| crystal | system | theory | remark | core-level O 1s binding-energy shift (relative to its element's mean in the defect-free film) [eV] |
|---|---|---|---|---|
| amorphous InGaZnO4 | O atom (neighbours Zn at 1.93 Å (which has 4 O), Zn at 2.04 Å (4 O), Zn at 2.09 Å (5 O), In at 2.13 Å (5 O); 2.58 Å from the defect) at an O vacancy holding one H (charge +1; as H on metal; the missing O was bonded to 2 In, 1 Ga and 1 Zn; nearest metals Ga at 2.0 Å, In at 2.3 Å, Zn at 2.3 Å, In at 2.4 Å and Zn at 3.3 Å) | LAK ΔSCF on r²SCAN geometries | not checked against measurements; a learned potential made the glass; without the cell's charged background, about 0.2 eV higher per unit of positive charge | 0.40 |